Computed values

Crystal	Space group	Case	Method	Remark	Result
monoclinic Ga2O3	-	V_O–C_O, O sites with 3 Ga ligands, mean bond length 1.91 Å, and 4 Ga ligands, mean bond length 2.01 Å, net spin moment 1 μB when the charge is +1 and 0 μB when it is 0, metastable geometry at charge +1	DD-r2SCAN	one charge is never the lowest (negative U); the host also self-traps holes; such values missed their lab check	vertical emission energy if radiative (hole capture at charge 0) 1.87 eV; vertical photoionization energy (hole release from charge +1) 4.63 eV
Al* on Rh(111) with 11.9 pre-adsorbed Al* per nm²	-	lateral cell area: 1.01 nm²	RPBE//rev-vdW-DF2	the same calculation in rev-vdW-DF2 missed its lab check on clean surfaces; the surface itself rearranges; the layer rearranges into a higher form than its reference, and a lower one may exist; the search may have missed a lower arrangement of the layer	formation energy (against Al(s)) -0.50 eV; change in adsorption energy from the clean surface (positive if weaker) 0.25 eV
ruthenium interstitial in amorphous Ge2As3Se5	-	averaged over the lowest-energy site in each cell	PBEsol on r2SCAN geometries	not checked against measurements; a learned potential made the glass; the guest binds to a flaw of the glass in some cells; inside a band	transition level above valence band (+2/+1) -0.01 eV
normal Si-Si linkage near the interface of Si-lattice-matched strained Si0.75Ge0.25(001) with SiO2	-	1.5 Å deep in Si0.75Ge0.25 from interface 1, site coordinated by 1 O and 3 Si	HSE06	one site in one model; shallow levels aren't counted	stable charge across the gap of Si0.75Ge0.25 0.00 e
GaAl3P4	P-43m, cubic	B_i, alloy with ordered site occupancies	r2SCAN with HSE06 band edges	a lower state may be missing; a charge may not be stable; such peaks were too low in GaN	emission peak if radiative (hole capture at charge 0) 1.47 eV
hydroxylated wurtzite ZnO(0001) bearing 5.6 bridging OH groups per nm²	-	reaction O-H* + SnCl4 → O-SnCl3* + HCl (first ligand exchange), lateral cell size 1.08 nm²	HSE06-D3(BJ)//r2SCAN+rVV10	the polar slab has an unscreened field	computed gap of the thin slab with its surface states (before the step) 2.82 eV; highest occupied level of the slab (before the step, relative to vacuum) -4.97 eV; lowest unoccupied level of the slab (before the step, relative to vacuum) -2.15 eV
amorphous In-Zn mixed oxide with a molar In-to-Zn ratio of 2:1	-	O atom (bonded to 4 In; 3.45 Å from the defect) at interstitial H (charge -1; as a hydroxyl; nearest metals Zn at 2.5 Å, In at 2.6 Å, In at 2.6 Å, Zn at 2.7 Å and In at 2.9 Å)	HSE06 on r2SCAN geometries	such values missed their lab check; a learned potential made the glass; it may ionize in a larger cell; metals trap two of the electrons, and in HSE06 such forms are almost never as stable as charge +1; includes a lasting rearrangement of the glass; the sign means little, as η is near 1	quadrupole coupling C_Q of ¹⁷O -1.53 MHz
cubic diamond (C)	-	V_C–O_C, charge +1, spin 1/2, about Cs symmetry, nucleus: C with 4 C at 1.53 to 1.55 Å, 2.42 Å from the atom with the most spin, mean of 2 alike, the higher in isotropic coupling's size of 2 such	PBEsol on HSE06 geometries	may be spin-contaminated	isotropic ¹³C hyperfine coupling a 23.5 MHz; axial ¹³C hyperfine coupling b (A∥ = a + 2b) 3.89 MHz; net spin on the atom (in its Voronoi cell) 0.030 electrons
bare, unpassivated (10-10) GaN	-	C atom (bonded to 3 H and C) of intact adsorbed Pt(MeCp)Me3, adsorbate coverage of 1.01 per nm²	r2SCAN ΔSCF on r2SCAN+rVV10 geometries	not checked against measurements; partly dissociated, with a bond stretched by over 18%; at best metastable, as a reacted form is lower	core-level C 1s binding-energy shift (relative to C bonded to 3 H and C in gaseous Pt(MeCp)Me3) -0.71 eV; initial-state part of the C 1s shift (relative to C bonded to 3 H and C in gaseous Pt(MeCp)Me3) 0.55 eV; final-state (screening) part of the C 1s shift (relative to C bonded to 3 H and C in gaseous Pt(MeCp)Me3) -1.26 eV
the reaction AlHI* → AlI* + H* on Al/Cu-terminated η2-CuAl(001) (axes b < c < a)	-	-	RPBE//rev-vdW-DF2	-	activation barrier from the adsorbed reactant 0.70 eV
SiO2	-	recoiling Si atom, α-quartz structure, bonded to 4 O, 180-atom cell at 0 K, kicked about 3° off [0001], 42° from pointing at a bonded neighbour, on a line that passes 0.9 Å from the O atom 4.3 Å ahead, one trajectory after a recoil of 46.9 eV	r2SCAN molecular dynamics	-	kinetic energy of the struck atom (at 36.71 fs) 6.55 eV; kinetic energy of the struck atom (at 55.16 fs) 4.13 eV; kinetic energy of the struck atom (at 82.89 fs) 0.93 eV; kinetic energy of the struck atom (at 124.14 fs) 0.15 eV; kinetic energy of the struck atom (at 184.8 fs) 0.25 eV; kinetic energy of the struck atom (at 275.71 fs) 0.40 eV
amorphous Ga-Zn oxide (Ga:Zn = 2:1)	-	O atom (of a hydroxyl; neighbours Ga at 1.89 Å (which has 4 O), Zn at 2.03 Å (4 O), Zn at 2.35 Å (3 O); H at 1.002 Å; 1.0 Å from the defect) at interstitial H (charge -1; as a hydroxyl; nearest metals Ga at 2.5 Å, Zn at 2.5 Å, Zn at 2.5 Å, Zn at 2.6 Å and Ga at 2.7 Å)	LAK ΔSCF on r2SCAN geometries	a learned potential made the glass; metals trap two of the electrons; includes a lasting rearrangement of the glass; without the cell's charged background, about 0.2 eV higher per unit of positive charge	core-level O 1s binding-energy shift (relative to its element's mean in the defect-free film) 1.46 eV
cubic In2O3	-	Y_In, In site with C2 symmetry, charge state +2, free-carrier scattering neglected, defect concentration 1 × 10²⁰ cm⁻³	r2SCAN + T-matrix and Boltzmann transport	this method missed its lab check on dopants that give free carriers; the defect's scattering is probably a little low	reduction of the lattice thermal conductivity at 300 K 17 %; added thermal resistivity at 300 K 15 m K/kW
a free-standing (110) film of 6 cation layers cut from rutile (P42/mnm) TiO2	-	2×1 cell, bare, doped with 2 Dy for Ti and 1 O vacancy per 38 Å² cell, dopants in the second cation layer	one-shot HSE06 on r2SCAN+rVV10 orbitals and geometries	not checked against measurements; one-shot gaps come out too wide in this compound; the k-mesh can miss a band edge; 4f levels left out	electron affinity (face near the dopants) 4.61 eV; electron affinity (far face) 4.35 eV; computed band gap (counting any surface states) 4.02 eV
the gas-phase dissociative ionization e⁻ + Ge(NMe2) → Ge + NMe2⁺ (rearranged) + 2 e⁻	-	-	ωB97M-V//ωB97X-D3(BJ)	not checked against measurements; an atom's spin-orbit lowering may be too small	thermochemical threshold energy at 0 K 8.89 eV
a free-standing (101) film of 8 cation layers cut from polar orthorhombic (Pca21) Hf0.5Zr0.5O2	-	polar axis c, Hf and Zr in alternate planes, 1×2 cell, with 3 × (F⁻ added on the positive face and O replaced by F on the negative face) per 74 Å² cell	r2SCAN+rVV10	not checked against measurements; includes the effect of the field from its faces' net charge; the bare film is only metastable	energy change from the bare film (per pair of charges put on the faces, taking up HF and giving off H2O, negative if favorable) -3.531 eV